Si in Fd-3m, no. 227, Pt_Si at the 90° Shockley partial, Burgers vector 1/6⟨112⟩, line along ⟨110⟩, glide plane (111), core structure: glide set, with the double-period reconstruction, one defect per 15.4 Å of line
functional: HSE06 on r2SCAN geometries
remark: not checked against measurements
0/-1 charge-state transition energy in the bulk crystal, away from the dislocation, referenced to the bulk valence band edge: 0.88 eV

GaAs in F-43m, no. 216, substitutional Cr on the Ga site at the As-core 30° Shockley partial, Burgers vector 1/6⟨112⟩, line along ⟨110⟩, glide plane (111), core structure: glide set, with its core atoms paired along the line, one defect per 16.0 Å of line
functional: r2SCAN
remark: not checked against measurements
+1/0 charge-state transition energy in the bulk crystal, away from the dislocation, referenced to the bulk valence band edge: 0.17 eV
0/-1 charge-state transition energy in the bulk crystal, away from the dislocation, referenced to the bulk valence band edge: 0.65 eV

Ge in Fd-3m, no. 227, H interstitial at the perfect screw dislocation, Burgers vector 1/2⟨110⟩, line along ⟨110⟩, core structure: glide set, reconstructed with a double period, one defect per 16.1 Å of line
functional: r2SCAN
remark: not checked against measurements
core-site defect level (+1/0) above bulk E_v: 0.09 eV
+1/-1 charge-state transition energy in the bulk crystal, away from the dislocation, referenced to the bulk valence band edge: 0.29 eV

AlN in P63mc, no. 186, V_N at the c-type threading screw dislocation, pure screw, b = [0001] along its own line, minimum-energy core found, single defect in a cell 10.0 Å long along the line
functional: r2SCAN
remark: not checked against measurements
core-site defect level (+1/0) above bulk E_v: 2.70 eV
core-site defect level (0/-1) above bulk E_v: 2.87 eV
+3/+2 charge-state transition energy in the bulk crystal, away from the dislocation, referenced to the bulk valence band edge: 0.15 eV
+2/+1 charge-state transition energy in the bulk crystal, away from the dislocation, referenced to the bulk valence band edge: 0.39 eV
+1/0 charge-state transition energy in the bulk crystal, away from the dislocation, referenced to the bulk valence band edge: 3.60 eV
0/-1 charge-state transition energy in the bulk crystal, away from the dislocation, referenced to the bulk valence band edge: 4.27 eV

SiC in P63mc, no. 186, S_C at the C core of the basal-plane 90° Shockley partial dislocation, 4H polytype, Burgers vector 1/3⟨1-100⟩, line along ⟨11-20⟩, glide plane (0001), core structure: glide set, with the double-period reconstruction, one defect per 12.3 Å of line
functional: r2SCAN
remark: not checked against measurements
core-site defect level (+2/+1) above bulk E_v: 0.65 eV
core-site defect level (+1/0) above bulk E_v: 1.53 eV
+2/+1 charge-state transition energy in the bulk crystal, away from the dislocation, referenced to the bulk valence band edge: 2.11 eV
+1/0 charge-state transition energy in the bulk crystal, away from the dislocation, referenced to the bulk valence band edge: 2.38 eV

GaP in F-43m, Zn on Ga's site at the Ga core of the 90° Shockley partial, Burgers vector 1/6⟨112⟩, line along ⟨110⟩, glide plane (111), core structure: glide set, with the double-period reconstruction, one defect per 15.4 Å of line
functional: HSE06 on r2SCAN geometries
remark: not checked against measurements; includes the potential of a charged line, which depends on the cell
core-site defect level (+1/-1) above bulk E_v: 1.21 eV

GaN in P63mc, H on N's site at the threading mixed (a+c) dislocation, Burgers vector 1/3⟨11-23⟩, line along [0001], glide plane (1-100), lowest core structure found, one defect per 10.4 Å of line
functional: r2SCAN
remark: not checked against measurements
core-site defect level (+2/0) above bulk E_v: 1.31 eV
core-site defect level (0/-2) above bulk E_v: 1.95 eV
+2/0 charge-state transition energy in the bulk crystal, away from the dislocation, referenced to the bulk valence band edge: 1.68 eV